Calculated properties

crystal	symmetry	case	observed	theory	result
MgHCl	P63/mmc	-	-	PBEsol	calculated minimum direct energy gap 2.897 eV
Si2C3	C2/m	-	-	GLLB-SC	calculated minimum direct energy gap 2.122 eV
NaCl	R3m	+3% biaxial strain in the (11-20) plane	unstrained NaCl (cubic, Fm-3m): band gap 8.8 eV	PBEsol+D3	calculated minimum direct energy gap 4.858 eV
Li2ZnBr2I2	P1	+1% [010] uniaxial strain	-	HSE06	calculated minimum direct energy gap 4.546 eV; hole effective mass (harmonic mean over directions) 1.244 m₀; ΔE vs. the undeformed cell 0.107 meV/atom; uniaxial stress (+ tensile, − compressive) 0.105 GPa